Calculated properties

the conversion of adsorbed CH3C(O)2CHC(CH3)O and adsorbed oxygen into adsorbed CH3C(O)2CHC(CH2)O and adsorbed OH on Rh(100) was studied in rev-vdW-DF2 (remark: this method missed its lab check; a lower path, on which other bonds change too, may exist), where its ΔE‡ from the separately adsorbed reactants equals 0.84 eV.
the reaction Ru(tmm)(CO)3* + O* → Ru(CO)3* + CH2C(CH2)CH2O* on Ru(10-15) precovered with 8.9 O per nm² (1.69 nm² cell, tmm: trimethylenemethane) was studied in RPBE//rev-vdW-DF2 (remark: the layer rearranges into a higher form than its reference, and a lower one may exist; an adsorbed state may be short-lived; the layer rearranges into a lower form than its reference; the layer has a lower arrangement that the search missed; the barrier may be far too high, as the path may not begin at the reactant's lowest pose; the search may have missed a lower arrangement of the layer; the barrier may be too low, as DFT didn't follow the whole path; DFT didn't follow the whole path), where its ΔE‡ from the separately adsorbed reactants equals 2.17 eV.
the reaction IrF2* + H* → IrF* + HF* on Ir(100) was studied in optB88-vdW//rev-vdW-DF2 (remark: the same calculation in rev-vdW-DF2 missed its lab check), where its ΔE‡ from the separately adsorbed reactants equals 0.53 eV.
the reaction MoCl4* + H* → MoCl3* + HCl* on Mo(321) precovered with 10.8 H per nm² (1.11 nm² cell) was studied in optB88-vdW//rev-vdW-DF2 (remark: the same calculation in rev-vdW-DF2 missed its lab check on clean surfaces' barriers; an adsorbed state may be short-lived; it may split as it lands; the layer rearranges into a higher form than its reference, and a lower one may exist; only an estimate, as no saddle converged), where its ΔE‡ from the separately adsorbed reactants equals 2.01 eV.